Compound  System  Functional  Reaction entropy at 298 K and 1 bar [J/(mol K)]
gas-phase reaction WF6 + SiH3OH → W(OSiH3)F5 + HF  second reactant: a molecular model of a lone silanol, in its smallest model; surface modeled: silica  ωB97X-D3(BJ)  -2.5